Simulation summary

c-silicon, C–N defect pair (C<sub>Si</sub>–N<sub>Si</sub>), charge 0, spin 1/2, about C3v symmetry, nucleus: Si with 4 Si at 2.35 to 2.36 Å, 4.03 Å from the atom with the most spin, mean of 3 alike
functional: PBEsol on HSE06 geometries
remark: sensitive to the k-mesh
net spin within the atom's Voronoi cell: 0.005 electrons